First-principles data

rhombohedral perovskite lanthanum aluminium oxide, Ca-on-La substitution next to a N-on-O substitution, minimum-energy configuration at every charge state / DFT-r2SCAN (remark: rough, as the host's stress is far from linear; depends on the cell's size; its two charges lie on unlike sites or axes; one charge would lose its carrier to a band; not checked against measurements) / pressure coefficient of the transition level's height above the valence band (+4/+3) -22 meV/GPa / pressure coefficient of the transition level's depth below the conduction band (+4/+3) 16 meV/GPa